compound	space group	system	method	result
CaIrSn2	Cmcm, orthorhombic	(170) surface	r²SCAN+rVV10	work function 3.53 eV
SSiTe	Ima2, orthorhombic	(001) surface	r²SCAN+rVV10	surface energy σ 0.12 J m-2
As4Sc5Te	P63/mmc, hexagonal	-	PBEsol	ΔEf -1.42 eV atom⁻¹
Y2HfO5	Cmcm	-	r2SCAN	ΔEf -3.82 eV atom⁻¹